Simulation summary

ordered Mg0.125Cd0.875Te0.0625S0.9375 in P4/mmm, No. 123 by r²SCAN → bulk modulus 79 GPa
BeGeSi29N40 in Pm by r²SCAN → bulk modulus 247 GPa
arsenic monoxide in P3m1, No. 156 by r²SCAN+rVV10 → bulk modulus 8 GPa
Ni8Zn3In3Sn10 in R3m, No. 160 by r²SCAN → bulk modulus 99 GPa
Fe3Pd in Pm-3n by r²SCAN → bulk modulus 173 GPa
NaLiMgSiTe4 in I-4, No. 82 by r²SCAN → bulk modulus 24 GPa
Mn4GaSe8 in F-43m, No. 216 by r²SCAN+rVV10 → bulk modulus 54 GPa
Hf2Sn in C2/m, No. 12 by r²SCAN → bulk modulus 116 GPa